Calculated properties

At the DFT-PBEsol level, orthorhombic AuLaOS in Cmme shows an incompressibility of 86 GPa. At the BEEF-vdW level, monoclinic GaLi$_{3}$Ca$_{2}$ in Cm (with the lattice vectors of Ca$_{2}$Au$_{3}$Ga) shows a density of states within about 0.2 eV of the Fermi energy of 0.702 states/eV per atom. At the OFR2 level, cubic GaCoNi$_{2}$ in F$\bar{4}$3m shows a density of states within about 0.2 eV of the Fermi energy of 1.253 states/eV per atom, an average Fermi velocity of 2.334 10⁵ m/s, a DOS spin polarization near E$_{F}$ of -65.25 % and a largest atomic spin magnetic moment of 1.403 μ_B. According to DFT (LDA), In2Si2O7 in P21/c (remark: doubtful: it includes the strain energy of another functional's geometry) has a heat of formation of -2.62 eV atom⁻¹.